Calculated properties

When AgAuSn8 [C222] is calculated with HSE06, the N(E) within ~0.4 eV of EF is 0.388 states/eV per atom and the highest Γ-point phonon frequency of the simulation cell is 144.1 cm⁻¹. When orthorhombic Cu3Mo3Rh2 [Amm2, no. 38] is calculated with HSE06 (remark: doubtful: it includes the strain energy of another functional's geometry), the enthalpy of formation is 0.23 eV per atom.